DFT results

r2SCAN run on Ru₂SmGe₂ (I4/mmm) finished: density of states within about 0.2 eV of the Fermi level = 1.083 states/eV per atom, spin polarisation near the Fermi level = 54.95 %, largest spin moment on one atom = 5.542 μB
HSE06 run on strontium hexafluorotitanate, (110) thin film, slab thickness of about 9 Å, surface indexed in the ordered cell finished: calculated band gap = 5.25 eV
HSE06 run on La₂GeMoO₈ (I4̄) finished: calculated widest gap near the Fermi level = 3.917 eV, calculated gap between filled and empty levels = 3.917 eV
HISS run on In₅NP₃As(010) slab (Cm), 6.1 Å thick film finished: ionization potential = 5.84 eV
r2SCAN run on Zn₂CdMgO₄ (I4̄), N substituting for O (NO), 1/16 substitution finished: net spin moment of the cell = 1 μB, largest spin moment on one atom = 0.585 μB
PBEsol run on Al₂InNAs₂, (112̄0) thin film, roughly 8 angstroms thick, using the ordered phase's crystallographic axes, outermost arsenic atoms replaced by antimony finished: calculated band gap = 0.95 eV
HSE06 run on HfGe (Cmcm), (100) surface, 9.3 Å film (remark: doubtful: it includes the strain energy of another functional's geometry) finished: surface energy = 2.14 J/m²
PBEsol run on ReLi₂O₃ (R3̄c), neutral Li-on-Re antisite defect (LiRe), vs. pure elements, 48 atoms/cell (remark: doubtful) finished: formation energy = -4.37 eV
mBEEF run on orthorhombic silicon diselenide (Ibam), Be substituting for Si (BeSi), 1/12 substitution (remark: doubtful: it includes the strain energy of another functional's geometry) finished: substitution energy = 2.14 eV
PBEsol run on Pt₅Ir₄ (I4/mmm) finished: density of states within about 0.4 eV of the Fermi level = 1.377 states/eV per atom
MS1 run on Al₅Co₄Nb(110) slab (P4/mmm), 8.0 Å thick film finished: density of states within about 0.2 eV of the Fermi level = 0.655 states/eV per atom
r2SCAN run on AlZnCa₆ (C2/m), neutral interstitial Zn (Znᵢ), supercell of 32 atoms finished: largest shift of a host atom = 0.185 Å
mBEEF run on InPt₄(100) slab (I4/m), 6.3 Å thick film (remark: doubtful) finished: density of states within about 0.2 eV of the Fermi level = 0.975 states/eV per atom
HSE06 run on Au₂Pd₂Mo(101̄0) slab (P3̄m1), 9.7 Å thick film finished: calculated band gap = 0.00 eV
GAM run on WZrMn₂O₈(010) slab (Cmmm), 10.5 Å thick film (remark: not the ground state; doubtful: it includes the strain energy of another functional's geometry) finished: surface energy = 0.16 J/m²
PBEsol run on LaCaN₄ (C2), Na substituting for Ca (NaCa), 1/4 substitution finished: density of states within about 0.4 eV of the Fermi level = 0.454 states/eV per atom